Calculated properties

Within r2SCAN, a Zn interstitial defect in monoclinic Hf2NbC2 (#15) is found to have a binding energy of a single interstitial Zn atom of -2.03 eV, a single-Zn insertion potential of -1.01 V, a volume change on inserting one Zn atom of 13.0 Å3 and a change in total magnetic moment of the cell on adding one Zn atom of 0.00 Bohr magnetons.